| formula | space group | case | theory | remark | anisotropic component (A∥ − A$_{iso}$)/2 of the ⁹¹Zr hyperfine tensor [MHz] |
|---|---|---|---|---|---|
| monoclinic zirconium oxide | - | niobium-for-zirconium substitution complexed with a fluorine-for-oxygen substitution, charge 0, spin 1, on the O site with 3 Zr at a mean 2.09 Å, about C1 symmetry, nucleus: Zr with 7 O at 2.06 to 2.27 Å, 3.38 Å from the atom with the most spin | PBEsol on HSE06 geometries | hardly checked against measurements for such a metal; the isotropic part lacks core polarization | 0.20 |
| ordered Hf$_{0.5}$Zr$_{0.5}$O$_{2}$ | Pc | tungsten-for-hafnium substitution complexed with an aluminum-for-hafnium substitution, polar orthorhombic phase, Hf and Zr in alternate (001) planes, charge -1, spin 1, about C1 symmetry, nucleus: Zr with 7 O at 2.09 to 2.29 Å, 3.38 Å from the atom with the most spin | hybrid DFT (HSE06) | hardly checked against measurements for such a metal; the isotropic part lacks core polarization | -0.54 |